Calculations on Y₄AlGaN₆ [C2/m, #12] with optB88-vdW (remark: doubtful: the cell and its end members may not have kept one structure) yield a mixing enthalpy with respect to Immm Y₂AlN₃ and Immm Y₂GaN₃ of -7.730 meV/atom.